Calculated properties

| compound | space group | system | theory | volume [A^3/atom] |
|---|---|---|---|---|
| CaAl2P2 | R-3m, #166 | - | PET-OMAD-S (machine-learned potential) | 21 |
| La6BiSbO6 | Cm, #8 | - | MACE-MPA-0 (machine-learned potential) | 22 |
| Ta2Al3 | Cmcm, #63 | at 5 GPa | PET-OMat-S (machine-learned potential) | 16 |
| MgYPd | P63/mmc, #194 | - | PET-OMat-S (machine-learned potential) | 22 |
| CsHgScCl6 | P312 | - | r2SCAN | 34 |
| Ba2BiTaO6 | C2/m, #12 | -0.75% uniaxial deformation along [001] | PET-MAD-S 1.6 (machine-learned potential) | 16 |
| La3Mg4Sc | P4/mmm, #123 | - | HSE06 | 29 |
| TaPt6Ga | P4/mmm, #123 | - | r2SCAN | 15 |
| ZnPb3S3Se | R3m, #160 | - | r2SCAN | 24 |
| In4NPAs2 | P3m1, #156 | - | r2SCAN | 24 |
| MnGaSn | I4/mmm, #139 | spins antiparallel between neighbouring (001) planes | r2SCAN | 19 |
| BaBiLiSSe2 | Cmcm, #63 | - | r2SCAN | 26 |